Computed values

Q: What does EAM (force field) give for Ni₄PdCo₂Pt (space group Pmmm) (-0.5% [100] uniaxial strain)?
A: The E(ε) − E(0) is 0.088 meV atom⁻¹ and the tension-positive uniaxial stress is -0.459 GPa.

Task: estimate the PET-OMat-S (machine-learned potential) result for Ge (space group P4₃2₁2) (-1.5% equibiaxial strain in (100)).
Answer: E(ε) − E(0) 3.574 meV atom⁻¹ and half-trace of the in-plane stress tensor (compression negative) -1.867 GPa

Q: What does DFT-r2SCAN give for Ca₄GeTe₂S₃ (space group C2) (-2.4% [100] uniaxial strain)?
A: The E(ε) − E(0) is 4.125 meV atom⁻¹ and the tension-positive uniaxial stress is -2.010 GPa.

Q: What does SevenNet-l3i5 (machine-learned potential) give for Al₆Ru₂Mo (space group Fmmm) (biaxially strained by +1% in the (001) plane, cell otherwise fixed)?
A: The E(ε) − E(0) is 3.037 meV atom⁻¹ and the half-trace of the in-plane stress tensor (compression negative) is 3.315 GPa.

Task: estimate the PET-MAD-S 1.6 (machine-learned potential) result for Sn₄CuNi₂Co (space group P3m1) (applied [0001]–[11-20] shear of +1.12%).
Answer: E(ε) − E(0) 0.472 meV atom⁻¹ and shearing stress (τ) 0.793 GPa

Task: estimate the MACE-MPA-0 (machine-learned potential) result for L12 Ni₃Si (-2% equibiaxial strain in (110)).
Answer: E(ε) − E(0) 11.12 meV atom⁻¹ and half-trace of the in-plane stress tensor (compression negative) -8.420 GPa

Q: What does PET-OMAD-S (machine-learned potential) give for NiSe₂ (space group C2/m) (+1.2% equibiaxial strain in (001))?
A: The E(ε) − E(0) is 2.118 meV atom⁻¹ and the half-trace of the in-plane stress tensor (compression negative) is 1.641 GPa.

Q: What does PET-OMat-S (machine-learned potential) give for Au5Zn (space group P-62m) (-1% uniaxial strain along [0001])?
A: The E(ε) − E(0) is 0.497 meV atom⁻¹ and the tension-positive uniaxial stress is -0.908 GPa.

Task: estimate the EAM (force field) result for Au₄Ni₃ (space group I4/mmm) (uniaxial strain ∥ [100]: +2.4%, transverse dimensions constant).
Answer: E(ε) − E(0) 4.602 meV atom⁻¹ and tension-positive uniaxial stress 4.085 GPa

Task: estimate the DFT-HSE06 result for HfScIr2 (space group P42/mmc) (+1.2% uniaxial strain along [100]).
Answer: E(ε) − E(0) -12.15 meV atom⁻¹ and tension-positive uniaxial stress -2.049 GPa

Q: What does DFT-r2SCAN give for In3Ga2BSb6 (space group P3m1) (-1% biaxial strain in the (11-20) plane)?
A: The E(ε) − E(0) is 1.833 meV atom⁻¹ and the half-trace of the in-plane stress tensor (compression negative) is -0.996 GPa.

Task: estimate the SevenNet-0 (machine-learned potential) result for Au₃FeTi₄ (space group P4/mmm) (-1.5% equibiaxial strain in (110)).
Answer: E(ε) − E(0) 3.006 meV atom⁻¹ and half-trace of the in-plane stress tensor (compression negative) -2.039 GPa

Q: What does PET-OMat-S (machine-learned potential) give for Rh₃Pu (space group Pm-3m) (+2% equibiaxial strain in (110))?
A: The E(ε) − E(0) is 10.92 meV atom⁻¹ and the half-trace of the in-plane stress tensor (compression negative) is 5.269 GPa.

Q: What does PET-OMat-S (machine-learned potential) give for Heusler Co₂MnSi (+1.2% equibiaxial strain in (001))?
A: The E(ε) − E(0) is 2.377 meV atom⁻¹ and the half-trace of the in-plane stress tensor (compression negative) is 2.944 GPa.

Task: estimate the PET-OMat-S+D3(BJ) (machine-learned potential) result for C₈H₉NSe (space group P-1) (+1.5% equibiaxial strain in (001)).
Answer: E(ε) − E(0) 0.111 meV atom⁻¹ and half-trace of the in-plane stress tensor (compression negative) 0.114 GPa

Task: estimate the DFT-PBEsol result for Sc2In3AlN6 (space group P3m1) (+1.2% biaxial strain in the (0001) plane).
Answer: E(ε) − E(0) 4.301 meV atom⁻¹ and half-trace of the in-plane stress tensor (compression negative) 5.235 GPa